First-principles data

| Formula | Space group | Case | Theory | Remark | Result |
|---|---|---|---|---|---|
| cubic elemental silicon | Fd$\bar{3}$m, No. 227 | B_Si at a 60-degree perfect dislocation, Burgers vector 1/2⟨110⟩, line along ⟨110⟩, glide plane (111), core structure: glide set, with a 5/7 ring and its core atoms paired along the line, one defect per 15.4 Å of line | HSE06 on r2SCAN geometries | not checked against measurements | most stable charge state at the dislocation core with the Fermi level at mid-gap -1 e; equilibrium charge state q in the bulk for E$_{F}$ = E$_{VBM}$ + E$_{g}$/2 -1 e |
| interstitial K atom in hydrogenated amorphous silicon containing 10 at.% hydrogen | - | E$_{F}$ − E$_{VBM}$ = E$_{g}$/2 | PBEsol on r2SCAN geometries | not checked against measurements; a learned potential made the glass; this method may prefer other sites | charge state with the lowest formation energy 1 e |
| interstitial Al atom in densified a-SiO$_{2}$ | - | E$_{F}$ − E$_{VBM}$ = E$_{g}$/2 | HSE06 on r2SCAN geometries | not checked against measurements; the glass is a bond-switching model | charge state with the lowest formation energy 1 e |
| cubic gallium monoarsenide | F$\bar{4}$3m, No. 216 | substitutional S on the As site at the As-core 30° Shockley partial, Burgers vector 1/6⟨112⟩, line along ⟨110⟩, glide plane (111), core structure: glide set, with its core atoms paired along the line, one defect per 16.0 Å of line | HSE06 on r2SCAN geometries | not checked against measurements | most stable charge state at the dislocation core with the Fermi level at mid-gap -1 e; equilibrium charge state q in the bulk for E$_{F}$ = E$_{VBM}$ + E$_{g}$/2 1 e |
| SiC | P63mc | F on C's site at the Si core of the basal 30° Shockley partial, 4H polytype, Burgers vector 1/3⟨1-100⟩, line along ⟨11-20⟩, glide plane (0001), core structure: glide set, with its core atoms paired along the line, one defect per 12.3 Å of line | HSE06 on r2SCAN geometries | not checked against measurements | most stable charge state at the dislocation core with the Fermi level at mid-gap 1 e; equilibrium charge state q in the bulk for E$_{F}$ = E$_{VBM}$ + E$_{g}$/2 1 e; core-site defect level (+1/-1) above bulk E$_{v}$ 2.38 eV; (+3/+1) transition level above the bulk valence band maximum for the defect in bulk material 1.12 eV; (+1/0) transition level above the bulk valence band maximum for the defect in bulk material 2.88 eV; (0/-1) transition level above the bulk valence band maximum for the defect in bulk material 3.02 eV |
| Cu interstitial in a-HfO$_{2}$ | - | E$_{F}$ − E$_{VBM}$ = E$_{g}$/2 | r2SCAN+rVV10 on r2SCAN geometries | not checked against measurements; a learned potential made the glass | charge state with the lowest formation energy 1 e |
| an extra Al atom in amorphous WO3 | - | Fermi level at mid-gap | DD-PBE0 on r2SCAN geometries | not checked against measurements; a learned potential made the glass | charge state with the lowest formation energy 3 e |
| extra La atom in OSG (SiCOH) in which one quarter of the bridges are CH$_{2}$ | - | E$_{F}$ − E$_{VBM}$ = E$_{g}$/2 | r2SCAN+rVV10 on r2SCAN geometries | not checked against measurements; the glass is a bond-switching model | charge state with the lowest formation energy 1 e |
| interstitial La atom in hydrogenated amorphous silicon containing 10 at.% hydrogen | - | E$_{F}$ − E$_{VBM}$ = E$_{g}$/2 | r2SCAN+rVV10 on r2SCAN geometries | not checked against measurements; a learned potential made the glass | charge state with the lowest formation energy 1 e |
| an extra Na atom in amorphous ZrSiO4 | - | Fermi level at mid-gap | PBEsol on r2SCAN geometries | not checked against measurements; a learned potential made the glass | charge state with the lowest formation energy 1 e |